Simulation summary

Formula  Space group  System  Theory  Remark  Result
amorphous SiO2 with 4.1 F per nm²  -  etch step (*O)3SiF + Cl2(g) → (*O)2SiClF + *OCl (Cl2 breaking the Si-O back bond), at a site where one Si atom starts bonded to F at 1.56, O at 1.61, O at 1.62, O at 1.63 Å, 1.45 nm² cell  transition-state theory on r2SCAN+rVV10  this method missed its lab check on barriers; a lower path may exist; a spin crossing wasn't calculated; one patch of a glass that a learned potential made; one site of one small amorphous model; the surface is metastable, as it has a lower form  common logarithm of the reaction frequency per free site in s⁻¹ at 25 °C, gas supplied at 1 Torr -48.4; common logarithm of the reaction frequency per free site in s⁻¹ at 250 °C, gas supplied at 1 Torr -26.7; common logarithm of the reaction frequency per free site in s⁻¹ at 600 °C, gas supplied at 1 Torr -14.9; log10 of the rate coefficient in s⁻¹ for crossing the activation barrier from the adsorbed state, 25 °C -44.1; log10 of the rate coefficient in s⁻¹ for crossing the activation barrier from the adsorbed state, 250 °C -20.1; log10 of the rate coefficient in s⁻¹ for crossing the activation barrier from the adsorbed state, 600 °C -7.2
clean anatase TiO2(001) with 0.8 O/nm² exchanged for S  -  surface unit cell of 1.28 nm²  r2SCAN+rVV10  the starting surface has a lower form  back bonds broken per computational cell 0
reaction CH2CH* → CH2* + CH* on Al-terminated D0₂₃-ZrAl3(110)  -  -  harmonic transition-state theory on optB88-vdW//rev-vdW-DF2  the same calculation in rev-vdW-DF2 missed its lab check on barriers  lg(k_fwd/s⁻¹) at 200 °C 1.3; lg(k_fwd/s⁻¹) at 300 °C 3.3; lg(k_fwd/s⁻¹) at 400 °C 4.7; 300 °C reverse rate constant per site at unit coverages, log10(k/s⁻¹) -2.2
HfZrO4  Pc  Sc on Hf's site next to W on Hf's site, polar orthorhombic phase, Hf and Zr in alternate (001) planes, charge +1, atom: Sc with 7 O at 2.05 to 2.38 Å, part of the defect  r2SCAN ΔSCF  such values missed their lab check, which had only other elements  ΔEB(Sc 2p) relative to Sc_Hf (q = -1) 0.38 eV; initial-state Sc 2p binding-energy shift with respect to the Sc_Hf defect with charge -1 0.38 eV; final-state component of the Sc 2p CLS (vs. Sc_Hf with q = -1) 0.00 eV
gaseous VCl3(NEt2)  -  name: trichloro(diethylamido)vanadium  binary-encounter-Bethe (BEB) theory on G0W0 levels//ωB97X-D3(BJ)  not checked against measurements  total electron impact ionisation cross-section at 70 eV 27.5 Å²; total electron impact ionisation cross-section at 100 eV 26.7 Å²; total electron impact ionisation cross-section at 200 eV 21.1 Å²; total electron impact ionisation cross-section at 500 eV 12.4 Å²; total electron impact ionisation cross-section at 1000 eV 7.50 Å²
second transition state in the aqueous cleavage of the Ge-Ge bond of GeH(OH)2-GeH3 (a cluster model of germanium) by water (helped by H3PO4)  -  3 further explicit waters, etchant at 1 mol/L, direct path with no adduct; at this point: 2 H transfers  ωB97M-V/SMD//B3LYP-D4  -  intrinsic atomic orbital (IAO) charge on the Ge center 1.52 e; IAO atomic charge on the departing Ge atom -0.26 e
gaseous Co(tBu-dad)2  -  name: bis(1,4-di-tert-butyl-1,4-diazabutadiene)cobalt  binary-encounter-Bethe (BEB) theory on Hartree-Fock orbitals with an ωB97M-V threshold  not checked against measurements; its ionization threshold is unsure; spin-contaminated  total electron impact ionisation cross-section at 8 eV 0.946 Å²; total electron impact ionisation cross-section at 10 eV 1.90 Å²; total electron impact ionisation cross-section at 12 eV 3.16 Å²; total electron impact ionisation cross-section at 15 eV 7.46 Å²; total electron impact ionisation cross-section at 20 eV 19.7 Å²; total electron impact ionisation cross-section at 30 eV 38.7 Å²
single oxygen vacancy near the interface between (100)-oriented orthorhombic HfO2 and the amorphous Al2O3 beneath it  -  at a depth of 4.6 Å inside the orthorhombic HfO2, measured from interface 2, with 3 Hf nearest neighbours  hybrid DFT (HSE06)  one site in one model; this method missed its lab check  vertical transition level εv(+1 → 0) above the orthorhombic HfO2 valence band maximum 5.11 eV; lattice relaxation energy following the vertical +1 → 0 transition 1.01 eV; vertical transition level εv(0 → +1) above the orthorhombic HfO2 valence band maximum 3.02 eV; lattice relaxation energy following the vertical 0 → +1 transition 1.09 eV; ΔQ between the relaxed geometries of charge states +1 and 0 3.9 amu^½ Å
amorphous In-Zn-O with In:Zn = 5:1  -  metal with a share of the trapped electrons at an O vacancy holding one H (charge -1; with two electrons trapped on metals)  LAK on r2SCAN geometries  such values missed their lab check, which had only other elements; a learned potential made the glass; most sites may ionize in a larger cell; some sites aren't minima in HSE06; most sites are probably less stable than at charge +1  ¹¹⁵In C_Q magnitude (mean of 21 In sites) 253 MHz; lower end of the range of ¹¹⁵In C_Q magnitudes at 21 indium sites 150 MHz; ¹¹⁵In quadrupole coupling e²qQ/h (C_Q), largest magnitude among 21 sites occupied by In 431 MHz; SD (1σ) of abs(C_Q) for ¹¹⁵In over 21 In sites 71 MHz; mean magnitude of the ¹¹⁵In quadrupolar coupling constant C_Q over the 5 sites coordinated by 3 O 301 MHz; mean magnitude of the ¹¹⁵In quadrupolar coupling constant C_Q over the 12 sites coordinated by 4 O 225 MHz
silicon-I  -  (Au_{Si}–Sn_{Si}) defect complex, total magnetic moment 1 μB for q = 0 and 0 μB for q = -1  HISS  -  mass-weighted atomic displacement between the relaxed 0 and -1 charge states 2.47 amu^½ Å; largest atomic displacement between the 0 and -1 charge states 0.13 Å
dicobalt silicide  #62  Si lattice sites left vacant at random, defect site fraction 12.0/100 overall, 36% on Si sites, FM initial guess, static ions, mean over x, y and z, σ = σ_↑ + σ_↓  PBEsol + Kubo-Greenwood  may be somewhat high, as the method gives the perfect crystal a resistivity too; spin mixing could raise it; unreliable and perhaps mostly an artifact, as the method gives even the perfect crystal a sizable resistivity; the host has few or slow carriers, so it may be off severalfold; any ferromagnetism of this host is weak, and may not be real; the lattice partly rebuilt itself on relaxing; a cell changed shape, which a film might not allow; not fully relaxed  residual (zero-temperature) resistivity 122 μΩ·cm; specific residual resistivity of the defects ρ0/c 10 μΩ cm per % of sites
amorphous InGa3Zn2O8 capped with amorphous Al2O3  -  O atom (bonded to 3 Al at 1.78 to 1.81 Å; 2.6 Å from the defect's centre; 5.3 Å into the amorphous Al2O3 from the other interface) at an O vacancy with added N (charge -1; 5.4 Å into the amorphous Al2O3 from the interface) in a stack  r2SCAN ΔSCF on HSE06 geometries  atoms' shifts narrowly missed their lab check; one small model of the interface; includes a wider rearrangement of the stack  O 1s core-level shift with respect to the mean binding energy in the interior of a-Al2O3 without the defect -0.40 eV